Calculated properties

With transition-state theory on r2SCAN+rVV10, we obtain for the reaction MoOCl4 → MoOCl3* + Cl* at a full inhibitor layer of butanal (bound by butanal → C4H7O* + ½ H2; 4.0 per nm²), less one molecule per cell, on pristine W(110) (1.48 nm² supercell, gas pressure 10 Pa) (remark: not checked against measurements; from a constrained structure, not a true saddle; the inhibitors move aside, over an unknown barrier; with estimated vibrations) an Arrhenius activation energy of the surface reaction starting from the adsorbed state at 400 °C of 0.10 eV, a log10(A / s⁻¹) for the reaction from the adsorbed state at 400 °C of 13.2, a base-10 logarithm of the unimolecular rate constant from the adsorbed state in s⁻¹ at 400 °C of 12.4, a decadic logarithm of the reverse reaction rate constant, k in s⁻¹, at 400 °C of 10.7 and a log10(forward TOF / s⁻¹) at 400 °C, without the back reaction of 4.1.
With transition-state theory on HSE06-D3(BJ)//r2SCAN+rVV10, we obtain for the reaction O-H* + Mo(PhEt)2 → O-Mo(PhEt)(PhEt·H)* (Mo(PhEt)2 = bis(ethylbenzene)molybdenum) at a full inhibitor layer of (dimethylamino)trimethylsilane (bound by SiMe3(NMe2) + H* → SiC3H9* + C2H7N; 2.8 per nm²), less one molecule per cell, on amorphous SiO₂ with 4.1 OH/nm² (1.45 nm² supercell, gas pressure 10 Pa) (remark: not checked against measurements; a spectator ligand has slipped on or left its metal; from a constrained structure, not a true saddle; one patch of a glass that a learned potential made; the slab has a lower form; with estimated vibrations) an Arrhenius activation energy of the surface reaction starting from the adsorbed state at 250 °C of 2.68 eV, a base-10 logarithm of the unimolecular rate constant from the adsorbed state in s⁻¹ at 250 °C of -13.1, a decadic logarithm of the reverse reaction rate constant, k in s⁻¹, at 250 °C of -1.5 and a log10 of the reactive sticking coefficient at 250 °C of -23.6.
Calculations on the reaction Hf(MeCp)2Me(OMe) → C14H19HfO* + H* (by C-H scission; Hf(MeCp)2Me(OMe) = methoxo(methyl)bis(methylcyclopentadienyl)hafnium) at a full inhibitor layer of ethanol (bound by EtOH → C2H5O* + ½ H2; 5.7 per nm²) on pristine Ru(0001) (1.57 nm² supercell, gas pressure 10 Pa) with transition-state theory on optB88-vdW//r2SCAN+rVV10 (remark: not checked against measurements; an unconfirmed saddle; with estimated vibrations) yield an Arrhenius activation energy of the surface reaction starting from the adsorbed state at 250 °C of 1.60 eV, a base-10 logarithm of the unimolecular rate constant from the adsorbed state in s⁻¹ at 250 °C of -4.9, a decadic logarithm of the reverse reaction rate constant, k in s⁻¹, at 250 °C of 9.5 and a log10 of the reactive sticking coefficient at 250 °C of -16.7.
With transition-state theory on rev-vdW-DF2//r2SCAN+rVV10, we obtain for the reaction pyridine → C5H4N* + H* (by C-H scission) on O-terminated TiN(111) with 1 ML O on the sites of the next N layer and H on 1/3 of the O atoms (0.93 nm² supercell, gas pressure 10 Pa) (remark: this method missed its lab check on sticking probabilities; from a constrained structure, not a true saddle; with estimated vibrations) an Arrhenius activation energy of the surface reaction starting from the adsorbed state at 250 °C of 3.62 eV, a base-10 logarithm of the unimolecular rate constant from the adsorbed state in s⁻¹ at 250 °C of -22.5, a decadic logarithm of the reverse reaction rate constant, k in s⁻¹, at 250 °C of -4.9 and a log10 of the reactive sticking coefficient at 250 °C of -32.3.
Calculations on the reaction PH2(tBu) → C4H10P* + H* (by P-H scission, with the H going to the surface's O; PH2(tBu) = (tert-butyl)phosphine) on amorphous HfO₂ with 6.7 OH/nm² (1.19 nm² supercell, gas pressure 10 Pa) with transition-state theory on rev-vdW-DF2//r2SCAN+rVV10 (remark: this method missed its lab check on sticking probabilities; one patch of a glass that a learned potential made; other bonds change too) yield an Arrhenius activation energy of the surface reaction starting from the adsorbed state at 250 °C of 1.00 eV, a base-10 logarithm of the unimolecular rate constant from the adsorbed state in s⁻¹ at 250 °C of 2.6, a decadic logarithm of the reverse reaction rate constant, k in s⁻¹, at 250 °C of 12.1 and a log10(forward TOF / s⁻¹) at 250 °C, without the back reaction of -2.7.
Calculations on the reaction O-H* + SiMe3Cl → O-SiMe3* + HCl (SiMe3Cl = chlorotrimethylsilane) on amorphous Al₂O₃ with 7.2 OH/nm² (1.11 nm² supercell, gas pressure 10 Pa) with transition-state theory on ωB97M-V//r2SCAN+rVV10 (remark: r2SCAN+rVV10 missed its lab check on sticking probabilities; a lower path may exist; one patch of a glass that a learned potential made; other bonds change too; the slab has a lower form) yield an Arrhenius activation energy of the surface reaction starting from the adsorbed state at 250 °C of 0.54 eV, a base-10 logarithm of the unimolecular rate constant from the adsorbed state in s⁻¹ at 250 °C of 5.7, a decadic logarithm of the reverse reaction rate constant, k in s⁻¹, at 250 °C of 5.8 and a log10 of the reactive sticking coefficient at 250 °C of -4.6.
With transition-state theory on r2SCAN+rVV10, we obtain for the reaction [C4H11O3Si]* + Mo(CO)6 → [C4H11O3Si]Mo(CO)5* + CO at a full inhibitor layer of butyltrihydroxysilane (bound by Si(nBu)(OH)3 + NH2* → SiC4H11O3* + NH3; 3.4 per nm²) on amorphous Si₃N₄ surface with 4.3 NH₂ nm⁻² and 4.3 NH nm⁻² (1.16 nm² supercell, gas pressure 10 Pa) (remark: not checked against measurements; from a constrained structure, not a true saddle; its edge-sharing tetrahedra may be unusually reactive; one patch of a glass that a learned potential made; the slab has a lower form; with estimated vibrations) an Arrhenius activation energy of the surface reaction starting from the adsorbed state at 250 °C of 1.66 eV, a log10(A / s⁻¹) for the reaction from the adsorbed state at 250 °C of 12.2, a base-10 logarithm of the unimolecular rate constant from the adsorbed state in s⁻¹ at 250 °C of -3.8 and a log10 of the reactive sticking coefficient at 250 °C of -16.6.
With transition-state theory on optB88-vdW//r2SCAN+rVV10, we obtain for the reaction Ru(dmbd)(CO)3 → Ru(dmbd)(CO)2* + CO (Ru(dmbd)(CO)3 = tricarbonyl(2,3-dimethylbutadiene)ruthenium) on amorphous TiO₂ with 4.1 OH/nm² (1.46 nm² supercell, gas pressure 10 Pa) (remark: r2SCAN+rVV10 missed its lab check on sticking probabilities; one patch of a glass that a learned potential made; with estimated vibrations) an Arrhenius activation energy of the surface reaction starting from the adsorbed state at 250 °C of 1.70 eV, a base-10 logarithm of the unimolecular rate constant from the adsorbed state in s⁻¹ at 250 °C of -3.1, a decadic logarithm of the reverse reaction rate constant, k in s⁻¹, at 250 °C of 8.8 and a log10 of the reactive sticking coefficient at 250 °C of -11.2.
Calculations on the reaction MoF5* + H2 → MoHF4* + HF on a-Ta₂O₅ (4.7 OH/nm²) bearing O-MoF₅* from O-H* + MoF₆ → O-MoF₅* + HF (1.27 nm² supercell, gas pressure 10 Pa) with transition-state theory on HSE06-D3(BJ)//r2SCAN+rVV10 (remark: not checked against measurements; a lower path may exist; one patch of a glass that a learned potential made; the precursor's own reaction is doubtful; the slab has a lower form) yield an Arrhenius activation energy of the surface reaction starting from the adsorbed state at 250 °C of 1.44 eV, a base-10 logarithm of the unimolecular rate constant from the adsorbed state in s⁻¹ at 250 °C of -4.0, a decadic logarithm of the reverse reaction rate constant, k in s⁻¹, at 250 °C of 8.4 and a log10 of the reactive sticking coefficient at 250 °C of -16.7.
Calculations on the reaction MoCp2H2 → MoH(C5H5)2* + H* (MoCp2H2 = bis(cyclopentadienyl)dihydridomolybdenum) at a full inhibitor layer of acetic acid (bound by AcOH → C2H3O* + O* + ½ H2; 3.9 per nm²) on pristine Mo(110) (1.54 nm² supercell, gas pressure 10 Pa) with transition-state theory on rev-vdW-DF2//r2SCAN+rVV10 (remark: not checked against measurements; a higher saddle may lie on the way; a spectator ligand has slipped on or left its metal; with estimated vibrations) yield an Arrhenius activation energy of the surface reaction starting from the adsorbed state at 250 °C of 0.19 eV, a base-10 logarithm of the unimolecular rate constant from the adsorbed state in s⁻¹ at 250 °C of 11.3, a decadic logarithm of the reverse reaction rate constant, k in s⁻¹, at 250 °C of 8.9 and a log10 of the reactive sticking coefficient at 250 °C of -5.9.
Calculations on the reaction BuPO3H2 → O2P(OH)Bu* + H* (by O-H scission; BuPO3H2 = butylphosphonic acid) on bare Cu(111) (1.48 nm² cell, gas at 10 Pa) with transition-state theory on r2SCAN+rVV10 (remark: this method missed its lab check on sticking probabilities) yield an Arrhenius activation energy of the surface reaction starting from the adsorbed state at 250 °C of 0.46 eV, a log10(A / s⁻¹) for the reaction from the adsorbed state at 250 °C of 13.1, a base-10 logarithm of the unimolecular rate constant from the adsorbed state in s⁻¹ at 250 °C of 8.7, a decadic logarithm of the reverse reaction rate constant, k in s⁻¹, at 250 °C of 3.6 and a log10 of the reactive sticking coefficient at 250 °C of 0.0.